When a neutral O vacancy in ZnGaAlO4 in Imma is calculated with DFT-r2SCAN, the net moment change per monovacancy (ΔM_vac) is 0.00 Bohr magnetons.
When a neutral nitrogen vacancy defect in Mn4ScN5 in No. 71 is calculated with DFT-r2SCAN, the net moment change per monovacancy (ΔM_vac) is 0.17 Bohr magnetons.
We ran DFT-r2SCAN on a neutral gallium vacancy defect in Sc3GaAs4 in No. 215 and found that its net moment change per monovacancy (ΔM_vac) is 0.00 Bohr magnetons.
We ran DFT-r2SCAN on a neutral oxygen vacancy defect in Ca2AlNbO6 in No. 14 and found that its net moment change per monovacancy (ΔM_vac) is 0.00 Bohr magnetons.